Calculated properties

Calculations on the removal of one surface atom as AlBr3(g) on hydroxylated α-Al2O3(1-102), with 4.1 terminal OH and 4.1 bridging OH per nm², after replacing 5.8 OH per nm² by Br (surface area of 1.22 nm² per cell) with rev-vdW-DF2//r²SCAN+rVV10 (remark: not checked against measurements; a rebuilt layer, which a real surface needn't reach; an upper bound; the starting surface has a lower form) yield a removal energy at the easiest site found, with any ligands taken from the surface of 4.00 eV. Calculations on gas-phase abstraction from ZrCl₄ by GeH₃ to form ZrCl₃ and GeH₃Cl with transition-state theory with Eckart tunneling on r²SCAN-D4//ωB97X-D3(BJ) (remark: not checked against measurements) yield a log₁₀ of the rate coefficient in cm³ molecule⁻¹ s⁻¹ at 100 °C in the high-pressure limit of -20.8, a log₁₀ of the rate coefficient in cm³ molecule⁻¹ s⁻¹ at 200 °C in the high-pressure limit of -19.1, a log₁₀ of the rate coefficient in cm³ molecule⁻¹ s⁻¹ at 300 °C in the high-pressure limit of -18.0 and a log₁₀ of the rate coefficient in cm³ molecule⁻¹ s⁻¹ at 400 °C in the high-pressure limit of -17.2. Calculations on an ordered monolayer of the carboxylic acid C7H5F9O2 (R-COOH → RCOO* + H*, R = 1H,1H,2H,2H-perfluorohexyl, H* on a surface anion) on clean (10-10) facet of AlN (2.16 molecules/nm², 1 per cell) with rev-vdW-DF2 (remark: this kind of calculation missed its lab check) yield a height of the monolayer's topmost atom above that of the uncoated surface, excluding hydrogen atoms of 5.8 angstrom. Calculations on an H atom (of a hydroxyl; nearest O at 0.983 and 1.74 Å; its O has Zn at 1.93 Å (which has 4 O), Zn at 1.94 Å (4 O)) at interstitial H (charge +1; as a hydroxyl; nearest metals Zn at 2.4 Å, Ga at 2.5 Å, Zn at 2.5 Å, In at 2.9 Å and In at 3.1 Å) in amorphous In-Ga-Zn oxide (In:Ga:Zn = 3:2:1) with LAK on r²SCAN geometries (remark: such values missed their lab check, which had only other elements; a learned potential made the glass) yield a C_Q(²H) of 0.229 MHz and an electric field gradient asymmetry parameter of 0.09. With PBEsol on rescaled r²SCAN geometries, we obtain for a substrate-free layer, 1.08 nm thick, parallel to the (0001) plane of Os (P6₃/mmc, #194) (5-atomic-layer slab, ordered F adsorption on the top side at a coverage of 7.7 × 10¹⁴ atoms/cm², conduction along [1-100] at 300 K) (remark: not checked against measurements) a ballistic conductance per unit width at E − EF = -0.2 eV of 17.2 G₀/nm, a ballistic conductance per unit width at E − EF = -0.1 eV of 17.5 G₀/nm, a ballistic conductance per unit width at E − EF = +0.1 eV of 18.4 G₀/nm and a ballistic conductance per unit width at E − EF = +0.2 eV of 19.0 G₀/nm. Calculations on a Ga-site vacancy close to the interface of SiO₂ on the polar Al₀.₂₅Ga₀.₇₅N faces (depth 3.9 Å in Al₀.₂₅Ga₀.₇₅N, interface 2 = N-polar (000-1) Al₀.₂₅Ga₀.₇₅N meeting SiO₂, 4 N nearest neighbours) with DFT-HSE06 (remark: one site in one model; the defect moves or rebonds away from this site; not converged with the cell's size; this method missed its lab check; includes rebonding) yield a trap energy ET − Ev in Al₀.₂₅Ga₀.₇₅N band-edge reference, vertical transition +3 → +2 of 2.23 eV, a structural relaxation energy after vertical charging, q = +3 to q = +2 of 1.10 eV, a trap energy ET − Ev in Al₀.₂₅Ga₀.₇₅N band-edge reference, vertical transition +2 → +3 of -0.01 eV, a structural relaxation energy after vertical charging, q = +2 to q = +3 of 1.15 eV and a mass-weighted structural difference between the equilibrium geometries in charge states +3 and +2 of 4.3 amu^½ Å. Calculations on the reaction SiCl2F2* → SiCl2F* + F* on Si-terminated HfSi(210) (axes b < c < a) with harmonic transition-state theory on RPBE//rev-vdW-DF2 (remark: DFT didn't follow the whole path) yield a log10 of the reverse reaction rate per site in s⁻¹ at unit coverages and 300 °C of -4.0 and a log10 of the reactive sticking probability at 300 °C of -9.7. With DFT-HSE06, we obtain for interstitial Ni in Al4Sb3As (P-43m) (an ordered alloy) (remark: a lower state may be missing; this method missed its lab check on levels) a ZPL for capture of a valence-band hole (initial charge state 0) of 0.75 eV. With HSE06 on r²SCAN geometries, we obtain for a Ga atom (with a share of the trapped electrons; neighbours O at 1.84, 1.89 and 1.92 Å; nearest metal Ga at 2.45 Å; 1.56 Å from the defect) at an O vacancy (charge 0; the missing O was bonded to 2 Ga and 1 Zn; nearest metals Ga at 1.6 Å, Ga at 1.6 Å, Zn at 2.3 Å, Ga at 2.9 Å and Ga at 3.2 Å) in a-Ga-Zn-O (cation ratio Ga:Zn = 5:1) (remark: such values missed their lab check; a learned potential made the glass) a ⁷¹Ga C_Q of 21.5 MHz and an electric field gradient asymmetry parameter of 0.52. With r²SCAN+rVV10, we obtain for the band of the rock of GeH3 bonded to Sn (2 modes per cell) at the reacting site after the step Ge2H6(g) → GeH3* + GeH3* (at the two atoms of one dimer (bare Si and bare Sn)) on otherwise H-covered Si(001)-2×1 (2.4 nm² cell) (remark: the product may have lower forms) an intensity-weighted average harmonic wavenumber of 430 cm-1 and a harmonic wavenumber ν̃ of the deuterated analogue (D instead of H) of 312 cm-1. Calculations on the band of the Ru-O stretch of O bonded to Ru (one mode per cell) at the reacting site after the step RuO4 → RuO3* + O* on bare Pt(111) surface (in-plane cell area of 1.1 nm²) with r²SCAN+rVV10 (remark: not checked against measurements; the product may have lower forms) yield an IR band intensity per simulation cell (electric field along the surface normal) of 71 km/mol. Calculations on Al(N,N'-dimethylacetamidinate)(CH₃)₂ on Al-terminated RuAl(100) (Me-amd: N,N'-dimethylacetamidinate) with detailed balance with unit sticking on r²SCAN+rVV10//rev-vdW-DF2 (remark: the same calculation in rev-vdW-DF2 missed its lab check on binding energies) yield a common logarithm of the desorption rate coefficient k_des in s⁻¹ at 200 °C of 2.5.